GGA-PBEsol predicts that the (110) facet of Ni$_2$Pt$_3$Co$_2$Fe [P4mm] (d$_{slab}$ = 3.8 Å) has a surface energy of 2.4 J/m2. r²SCAN+D3(BJ)-ATM predicts that Rh-site Ru in RhSrKH$_6$ [F$\bar{4}$3m] (sublattice concentration 1/8) has a net spin moment of the cell of 1 μB and a largest spin moment on one atom of 0.599 μB.